Computed values

[r²SCAN] orthorhombic ZnGeN2: Frohlich mass (hole) = 1.6 m_e, Frohlich mass (electron) = 0.20 m_e
[r²SCAN] rocksalt CdS [Fm-3m, cubic]: Frohlich mass (hole) = 0.72 m_e, Frohlich mass (electron) = 0.24 m_e
[r²SCAN] β-PbO [Pbcm, orthorhombic]: Frohlich mass (hole) = 7.0 m_e, Frohlich mass (electron) = 0.35 m_e
[r²SCAN] monoclinic GaAlO3: Frohlich mass (hole) = 4.0 m_e, Frohlich mass (electron) = 0.35 m_e
[r²SCAN] CdZn4Se4S [Imm2]: Frohlich mass (hole) = 0.66 m_e, Frohlich mass (electron) = 0.13 m_e
[r²SCAN] β-Si3N4 [P63/m]: Frohlich mass (hole) = 1.1 m_e, Frohlich mass (electron) = 0.66 m_e
[r²SCAN] MgZn7O8 (magnesium zinc oxide) [Cm, monoclinic]: Frohlich mass (hole) = 1.7 m_e, Frohlich mass (electron) = 0.23 m_e
[r²SCAN] InSiTe3 [P-31m]: Frohlich mass (hole) = 0.43 m_e, Frohlich mass (electron) = 0.28 m_e
[r²SCAN] 4H-SiC: Frohlich mass (hole) = 1.3 m_e, Frohlich mass (electron) = 0.37 m_e
[r²SCAN] Si2SeS3 [Cm, monoclinic]: Frohlich mass (hole) = 1.9 m_e, Frohlich mass (electron) = 0.93 m_e
[r²SCAN] SrZrO3 (strontium zirconium oxide) [Pnma, orthorhombic]: Frohlich mass (hole) = 6.9 m_e, Frohlich mass (electron) = 0.80 m_e
[r²SCAN] Cd7ZnTe8 (cadmium zinc telluride) [F-43m, cubic]: Frohlich mass (hole) = 0.57 m_e, Frohlich mass (electron) = 0.096 m_e
[r²SCAN] pseudowollastonite-type SrSiO3: Frohlich mass (hole) = 11 m_e, Frohlich mass (electron) = 0.47 m_e
[r²SCAN] RbNa2SmI6 (rubidium sodium samarium iodide) [R3, rhombohedral]: Frohlich mass (hole) = 2.6 m_e, Frohlich mass (electron) = 6.2 m_e
[r²SCAN] sinoite (Si2ON2): Frohlich mass (hole) = 3.1 m_e, Frohlich mass (electron) = 0.47 m_e
[r²SCAN] RbAuTe (rubidium gold telluride) [Pmma, orthorhombic]: Frohlich mass (hole) = 0.65 m_e, Frohlich mass (electron) = 0.56 m_e
[r²SCAN] Ba2AlSbO6 [Fm-3m, cubic]: Frohlich mass (hole) = 1.7 m_e, Frohlich mass (electron) = 0.28 m_e
[r²SCAN] Hf3GeO8 [I-42m, tetragonal]: Frohlich mass (hole) = 2.2 m_e, Frohlich mass (electron) = 1.4 m_e
[r²SCAN] CdZn3Se4 (cadmium zinc selenide) [Amm2, orthorhombic]: Frohlich mass (hole) = 0.54 m_e, Frohlich mass (electron) = 0.12 m_e
[r²SCAN] MgHg2CdSe4 (magnesium mercury cadmium selenide) [I-42m, tetragonal]: Frohlich mass (hole) = 0.51 m_e, Frohlich mass (electron) = 0.075 m_e
[r²SCAN] rocksalt ScN: Frohlich mass (hole) = 0.41 m_e, Frohlich mass (electron) = 0.29 m_e
[r²SCAN] YAl7N8 (yttrium aluminum nitride) [Cm, monoclinic]: Frohlich mass (hole) = 5.9 m_e, Frohlich mass (electron) = 0.30 m_e
[r²SCAN] geikielite (MgTiO3) [R-3, rhombohedral]: Frohlich mass (hole) = 3.6 m_e, Frohlich mass (electron) = 6.0 m_e
[r²SCAN] MgO2 (magnesium oxide) [Pa-3, cubic] (remark: The zero-point shift is larger than 1.5 eV, far beyond any that we have tested, so it's doubtful): Frohlich mass (hole) = 4.6 m_e, Frohlich mass (electron) = 3.3 m_e